Calculated properties

With HSE06, we obtain for a pair made of Hf at the Al position and Si at the Al position in wurtzite aluminum nitride [P63mc, hexagonal] (charge +1, spin 1/2, about C1 symmetry, nucleus: Al with 4 N at 1.87 to 1.95 Å, 3.26 Å from the atom with the most spin) (remark: sensitive to the k-mesh; rough, as it's sensitive to the k-mesh; the isotropic part lacks core polarization) a principal ²⁷Al hyperfine coupling of smallest magnitude of 11.9 MHz, an intermediate-magnitude principal value of the ²⁷Al hyperfine tensor of 12.7 MHz and an aluminum-27 A-tensor principal value with the largest magnitude of 16.0 MHz.